{"formula": "*WO2F2 → *WOF2 + *O on t-WSi2(112) (tetragonal phase, Si-terminated)", "xc": "harmonic transition-state theory on r2SCAN+rVV10//rev-vdW-DF2", "remark": "the same calculation in rev-vdW-DF2 missed its lab check on barriers", "lg(k_fwd/s⁻¹) at 200 °C": -1.3, "lg(k_fwd/s⁻¹) at 300 °C": 1.1, "lg(k_fwd/s⁻¹) at 400 °C": 2.8, "log10 of the reactive sticking probability at 300 °C": 0.0}
{"formula": "dissociation of adsorbed CH2CHCH(CH2)O into adsorbed CH2CHCHCH2 and O on Mo(110)", "xc": "harmonic transition-state theory on r2SCAN+rVV10//rev-vdW-DF2", "remark": "the same calculation in rev-vdW-DF2 missed its lab check on barriers", "lg(k_fwd/s⁻¹) at 200 °C": 12.2, "lg(k_fwd/s⁻¹) at 300 °C": 12.3, "lg(k_fwd/s⁻¹) at 400 °C": 12.5, "log10 of the reverse rate coefficient in s⁻¹ per surface site at 300 °C, for unit coverages of the reacting species": -6.0}
{"formula": "the reaction Rh(chd)* + O* → Rh(cyclo[CH2CHCHCHCHCH])* + OH* on Rh(211)", "case": "chd: 1,3-cyclohexadiene", "xc": "harmonic transition-state theory on r2SCAN+rVV10//rev-vdW-DF2", "remark": "the same calculation in rev-vdW-DF2 missed its lab check on barriers; the slab's lower magnetic state isn't used", "200 °C forward rate constant per site at unit coverages, log10(k/s⁻¹)": -0.6, "300 °C forward rate constant per site at unit coverages, log10(k/s⁻¹)": 1.9, "400 °C forward rate constant per site at unit coverages, log10(k/s⁻¹)": 3.6, "log10 of the reverse rate coefficient in s⁻¹ per surface site at 300 °C, for unit coverages of the reacting species": -3.8}
{"formula": "SiBr2CH3_ads → SiBrCH3_ads + Br_ads on silicon-terminated NbSi2(10-12)", "xc": "harmonic transition-state theory on r2SCAN+rVV10//rev-vdW-DF2", "remark": "the same calculation in rev-vdW-DF2 missed its lab check on barriers; no saddle, as the path falls straight to the products", "lg(k_fwd/s⁻¹) at 200 °C": 11.7, "lg(k_fwd/s⁻¹) at 300 °C": 11.8, "lg(k_fwd/s⁻¹) at 400 °C": 12.0, "log10 of the reverse rate coefficient in s⁻¹ per surface site at 300 °C, for unit coverages of the reacting species": 6.5}
{"formula": "SiF(CH3)3* dissociation into SiF(CH3)2* and CH3* on Ir(111)", "xc": "harmonic transition-state theory on rev-vdW-DF2", "remark": "this method missed its lab check on barriers", "lg(k_fwd/s⁻¹) at 200 °C": 0.5, "lg(k_fwd/s⁻¹) at 300 °C": 2.3, "lg(k_fwd/s⁻¹) at 400 °C": 3.6, "log10 of the reverse rate coefficient in s⁻¹ per surface site at 300 °C, for unit coverages of the reacting species": -4.2, "log10 of the reactive sticking probability at 300 °C": -9.4}
{"formula": "the reaction Al(C2H5)3* → Al(C2H5)2* + C2H5* on Al-terminated θ-CuAl2(001) precovered with 2.2 acac per nm²", "case": "1.83 nm² cell, acac: acetylacetonate", "xc": "harmonic transition-state theory on rev-vdW-DF2", "remark": "this method missed its lab check on clean surfaces' barriers; the surface itself rearranges; the layer rearranges into a higher form than its reference, and a lower one may exist; the layer has a lower arrangement that the search missed; only an estimate, as no saddle converged; may be too fast, as any rise to the separated fragments isn't counted", "lg(k_fwd/s⁻¹) at 200 °C": 5.3, "lg(k_fwd/s⁻¹) at 300 °C": 6.3, "lg(k_fwd/s⁻¹) at 400 °C": 7.1}
{"formula": "dissociation of adsorbed MoO(OH)Br2 into adsorbed MoO2Br2 and H on Mo/N-terminated β-Mo2N(001)", "xc": "harmonic transition-state theory on rev-vdW-DF2", "remark": "this method missed its lab check on barriers", "lg(k_fwd/s⁻¹) at 200 °C": 4.4, "lg(k_fwd/s⁻¹) at 300 °C": 5.8, "lg(k_fwd/s⁻¹) at 400 °C": 6.8, "log10 of the reverse rate coefficient in s⁻¹ per surface site at 300 °C, for unit coverages of the reacting species": -2.4}
{"formula": "the reaction SiI3CH2CHCH2* → CH2CHCH2* + SiI3* on Co/Si-terminated CoSi(100)", "xc": "harmonic transition-state theory on optB88-vdW//rev-vdW-DF2", "remark": "the same calculation in rev-vdW-DF2 missed its lab check on barriers; a lower path, on which other bonds change too, may exist", "lg(k_fwd/s⁻¹) at 200 °C": 3.0, "lg(k_fwd/s⁻¹) at 300 °C": 4.9, "lg(k_fwd/s⁻¹) at 400 °C": 6.3, "log10 of the reverse rate coefficient in s⁻¹ per surface site at 300 °C, for unit coverages of the reacting species": -6.4, "log10 of the reactive sticking probability at 300 °C": 0.0}
{"formula": "AlCl₃F(ads) → AlCl₂F(ads) + Cl(ads) on Al-terminated Al₃Ti(110)", "xc": "harmonic transition-state theory on r2SCAN+rVV10//rev-vdW-DF2", "remark": "the same calculation in rev-vdW-DF2 missed its lab check on barriers", "lg(k_fwd/s⁻¹) at 200 °C": 12.3, "lg(k_fwd/s⁻¹) at 300 °C": 12.3, "lg(k_fwd/s⁻¹) at 400 °C": 12.3, "log10 of the reverse rate coefficient in s⁻¹ per surface site at 300 °C, for unit coverages of the reacting species": 9.3}
{"formula": "the reaction Al(CH3)3I* + ScI2* → Al(CH3)2I* + Sc(CH3)I2* on Al/Sc-terminated Al3Sc(111)", "xc": "harmonic transition-state theory on optB88-vdW//rev-vdW-DF2", "remark": "the same calculation in rev-vdW-DF2 missed its lab check on barriers; an adsorbate has partly split; the saddle is only one stage's, and another may be higher; DFT didn't follow the whole path", "200 °C forward rate constant per site at unit coverages, log10(k/s⁻¹)": 10.8, "300 °C forward rate constant per site at unit coverages, log10(k/s⁻¹)": 11.1, "400 °C forward rate constant per site at unit coverages, log10(k/s⁻¹)": 11.4}
{"formula": "dissociation of adsorbed RuH(PF2)2(PF3) into adsorbed Ru(PF2)2(PF3) and H on Ru(0001)", "xc": "harmonic transition-state theory on optB88-vdW//rev-vdW-DF2", "remark": "the same calculation in rev-vdW-DF2 missed its lab check on barriers", "lg(k_fwd/s⁻¹) at 200 °C": 11.1, "lg(k_fwd/s⁻¹) at 300 °C": 11.4, "lg(k_fwd/s⁻¹) at 400 °C": 11.7}
{"formula": "ALD surface step CoH* + H* → Co* + H2* on the Al/Co-terminated CoAl(110) slab", "xc": "harmonic transition-state theory on rev-vdW-DF2", "remark": "this method missed its lab check on barriers; the program warned about an electronic state; probably too high; only an estimate, as no saddle converged", "200 °C forward rate constant per site at unit coverages, log10(k/s⁻¹)": 4.5, "300 °C forward rate constant per site at unit coverages, log10(k/s⁻¹)": 6.6, "400 °C forward rate constant per site at unit coverages, log10(k/s⁻¹)": 8.1, "log10 of the reverse rate coefficient in s⁻¹ per surface site at 300 °C, for unit coverages of the reacting species": 12.7}
{"formula": "AlH(CH3)2_ad → AlH(CH3)_ad + CH3_ad on Ru-precovered RuAl(100) (Al-term., 22.3 Ru_ad/nm²)", "case": "1.07 nm² cell", "xc": "harmonic transition-state theory on RPBE//rev-vdW-DF2", "remark": "a bond is so stretched that an adsorbate may be little more than its pieces; the program warned about an electronic state; an adsorbed state may be short-lived; it may split as it lands; the barrier may be far too high, as the path may not begin at the reactant's lowest pose; the layer is metastable; may be too fast, as any rise to the separated fragments isn't counted; further bonds break past the saddle", "lg(k_fwd/s⁻¹) at 200 °C": 9.5, "lg(k_fwd/s⁻¹) at 300 °C": 10.1, "lg(k_fwd/s⁻¹) at 400 °C": 10.5}
{"formula": "reaction RhH(PF3)2* + H* → Rh(PF3)2* + H2* on the Al/Rh-terminated RhAl(110) surface", "xc": "harmonic transition-state theory on r2SCAN+rVV10//rev-vdW-DF2", "remark": "the same calculation in rev-vdW-DF2 missed its lab check on barriers; a much lower path may exist; only an estimate, as no saddle converged", "200 °C forward rate constant per site at unit coverages, log10(k/s⁻¹)": -6.5, "300 °C forward rate constant per site at unit coverages, log10(k/s⁻¹)": -3.2, "400 °C forward rate constant per site at unit coverages, log10(k/s⁻¹)": -0.9, "log10 of the reverse rate coefficient in s⁻¹ per surface site at 300 °C, for unit coverages of the reacting species": -1.4}
{"formula": "reaction Ta(N(CH3)2)2* + H* → Ta(N(CH3)2)* + HN(CH3)2* on Si-terminated TaSi2(10-12)", "xc": "harmonic transition-state theory on RPBE//rev-vdW-DF2", "200 °C forward rate constant per site at unit coverages, log10(k/s⁻¹)": 2.6, "300 °C forward rate constant per site at unit coverages, log10(k/s⁻¹)": 4.6, "400 °C forward rate constant per site at unit coverages, log10(k/s⁻¹)": 6.0, "log10 of the reverse rate coefficient in s⁻¹ per surface site at 300 °C, for unit coverages of the reacting species": 5.1}
{"formula": "SiClF_ads → SiF_ads + Cl_ads on silicon-terminated NiSi2(111)", "xc": "harmonic transition-state theory on RPBE//rev-vdW-DF2", "lg(k_fwd/s⁻¹) at 200 °C": 9.2, "lg(k_fwd/s⁻¹) at 300 °C": 9.8, "lg(k_fwd/s⁻¹) at 400 °C": 10.2, "log10 of the reverse rate coefficient in s⁻¹ per surface site at 300 °C, for unit coverages of the reacting species": 9.0}